First-principles data

* additional F atom in a-Ta₄N, highest transition state along the easiest infinite diffusion path in a single cell, Ta neighbor distances 1.99/2.02/2.07 Å, no ZPVE: DFT-r2SCAN (remark: not checked against measurements; for H in metallic glasses such barriers are mostly above the measured ones; a learned potential made the glass) activation energy of permeation (per atom, from F2 gas) -1.22 eV
* additional C atom in a-Ta₇₅Si₂₅, in one cell, at the highest saddle of the easiest endless path, with nearby atoms Si 1.95, Ta 2.04, Ta 2.06, Ta 2.16, Ta 2.46 Å away, without zero-point energy: RPBE on rescaled r²SCAN geometries (remark: not checked against measurements; for H in metallic glasses such barriers are mostly above the measured ones; a learned potential made the glass) activation energy of permeation (per atom, from diamond) 1.13 eV, activation energy of diffusion 2.62 eV
* additional F atom in a-Ta₅₀N₃₂O₁₈, highest transition state along the easiest infinite diffusion path in a single cell, Ta neighbor distances 2.00/2.12/2.19 Å, no ZPVE: RPBE on rescaled r²SCAN geometries (remark: not checked against measurements; a cell of the glass isn't fully settled; the settled glass's own saddles weren't calculated, which makes the barrier unsure; for H in metallic glasses such barriers are mostly above the measured ones; a learned potential made the glass) activation energy of permeation (per atom, from F2 gas) -1.29 eV, activation energy of diffusion 2.76 eV
* additional Cl atom in a-Ru₃₇Ta₃₇N₂₆, in one cell, at the highest saddle of the easiest endless path, with nearby atoms Ru 2.25, Ru 2.26, Ru 2.33, Ru 2.37, Ru 2.44, Ta 2.47 Å away, without zero-point energy: PBEsol on rescaled r²SCAN geometries (remark: not checked against measurements; an unconverged hop may be higher; for H in metallic glasses such barriers are mostly above the measured ones; a learned potential made the glass) activation energy of permeation (per atom, from Cl2 gas) 3.31 eV
* additional H atom in a-W₆₄B₂₀N₁₆, in one cell, at the highest saddle of the easiest endless path, with nearby atoms W 1.86, B 1.93, W 1.94, W 2.22, W 2.35 Å away, without zero-point energy: PBEsol on rescaled r²SCAN geometries (remark: not checked against measurements; for H in metallic glasses such barriers are mostly above the measured ones; a learned potential made the glass) activation energy of permeation (per atom, from H2 gas) 0.54 eV, activation energy of diffusion 0.79 eV
* an extra F atom in amorphous Ir45Ta55, in one cell, at the highest saddle of the easiest endless path, with nearby atoms Ta 2.06, Ta 2.07, Ta 2.10, Ta 2.43 Å away, without zero-point energy: PBEsol on rescaled r²SCAN geometries (remark: not checked against measurements; the search's rougher settings may have chosen the wrong site or path; an unconverged hop may be higher; for H in metallic glasses such barriers are mostly above the measured ones; a learned potential made the glass) activation energy of permeation (per atom, from F2 gas) -0.53 eV
* an extra Br atom in amorphous Ru50Ta50, in one cell, at the highest saddle of the easiest endless path, with nearby atoms Ru 2.43, Ta 2.49, Ta 2.50, Ru 2.53, Ta 2.62, Ru 2.70, Ru 2.76 Å away, without zero-point energy: RPBE on rescaled r²SCAN geometries (remark: not checked against measurements; for H in metallic glasses such barriers are mostly above the measured ones; a learned potential made the glass) activation energy of permeation (per atom, from Br2 gas) 4.33 eV
* an extra Ar atom in amorphous Ti37Al27C36, mean over cells, without zero-point energy: PBEsol on rescaled r²SCAN geometries (remark: not checked against measurements; a saddle's energy may be too low, if the glass itself settled; an unconverged hop may be higher; leaves out a cell with no converged saddle; for H in metallic glasses such barriers are mostly above the measured ones; a learned potential made the glass) activation energy of permeation (per atom, from Ar gas) 6.42 eV
* an extra O atom in amorphous Ni55W45, in one cell, at the highest saddle of the easiest endless path, with nearby atoms Ni 1.85, W 2.01, W 2.10, W 2.25 Å away, without zero-point energy: RPBE on rescaled r²SCAN geometries (remark: not checked against measurements; a cell of the glass isn't fully settled; the settled glass's own saddles weren't calculated, which makes the barrier unsure; for H in metallic glasses such barriers are mostly above the measured ones; a learned potential made the glass) activation energy of permeation (per atom, from triplet O2 gas) 0.01 eV
* additional He atom in a-Ti₃₇Al₂₇C₃₆, averaged over structural models, ZPE neglected: RPBE on rescaled r²SCAN geometries (remark: not checked against measurements; a cell of the glass isn't fully settled; the settled glass's own saddles weren't calculated, which makes the barrier unsure; for H in metallic glasses such barriers are mostly above the measured ones; a learned potential made the glass) activation energy of permeation (per atom, from He gas) 2.84 eV
* an extra Br atom in amorphous TiSi, in one cell, at the highest saddle of the easiest endless path, with nearby atoms Ti 2.40, Ti 2.42, Ti 2.47, Ti 2.68, Ti 3.00 Å away, without zero-point energy: PBEsol on rescaled r²SCAN geometries (remark: not checked against measurements; a saddle's energy may be too low, if the glass itself settled; for H in metallic glasses such barriers are mostly above the measured ones; a learned potential made the glass) activation energy of permeation (per atom, from Br2 gas) 3.56 eV
* additional N atom in a-Ru₇₂B₂₈, averaged over structural models, ZPE neglected: RPBE on rescaled r²SCAN geometries (remark: not checked against measurements; an unconverged hop may be higher; for H in metallic glasses such barriers are mostly above the measured ones; a learned potential made the glass) activation energy of permeation (per atom, from N2 gas) 2.21 eV
* an extra He atom in amorphous Ta2N, in one cell, at the highest saddle of the easiest endless path, with nearby atoms Ta 1.90, Ta 2.00, Ta 2.30 Å away, without zero-point energy: RPBE on rescaled r²SCAN geometries (remark: not checked against measurements; for H in metallic glasses such barriers are mostly above the measured ones; a learned potential made the glass) activation energy of permeation (per atom, from He gas) 3.98 eV, activation energy of diffusion 2.66 eV
* additional Cl atom in a-Ti₃₅Al₁₅N₅₀, single model, transition state limiting the easiest long-range path, neighbours Al (2.14 Å), Ti (2.32 Å), Ti (2.36 Å), Ti (2.63 Å), ZPE not included: RPBE on rescaled r²SCAN geometries (remark: not checked against measurements; the glass itself settled at a saddle, which makes this unsure; a cell of the glass isn't fully settled; the settled glass's own saddles weren't calculated, which makes the barrier unsure; one hop may have a higher saddle; an unconverged hop may be higher; for H in metallic glasses such barriers are mostly above the measured ones; a learned potential made the glass) activation energy of permeation (per atom, from Cl2 gas) 2.19 eV
* additional He atom in a-Ti₄₂Si₈N₅₀, highest transition state along the easiest infinite diffusion path in a single cell, Ti neighbor distances 1.88/1.96/2.07 Å, no ZPVE: DFT-r2SCAN (remark: not checked against measurements; for H in metallic glasses such barriers are mostly above the measured ones; a learned potential made the glass) activation energy of permeation (per atom, from He gas) 2.99 eV, activation energy of diffusion 2.51 eV